TaS2, two-dimensional structure / GGA-PBEsol / work function Φ 5.95 eV
HfSnTeS3, two-dimensional structure / TASK (remark: doubtful) / work function Φ 5.54 eV
MgSi12, sheet / GGA-PBEsol / work function Φ 4.66 eV
WSO6, two-dimensional structure / GGA-PBEsol (remark: doubtful) / work function Φ 9.16 eV
PdNb2Te6, two-dimensional structure / r²SCAN / work function Φ 4.84 eV
SnGeBi4Se8, two-dimensional structure, under an in-plane biaxial strain of +2% / r2SCAN+rVV10 (remark: doubtful) / work function Φ 5.84 eV
Ta3TeSeS4, two-dimensional structure / LDA (remark: doubtful) / work function Φ 4.86 eV
TaMoS2Se2, sheet / MS2 (remark: doubtful) / work function Φ 5.97 eV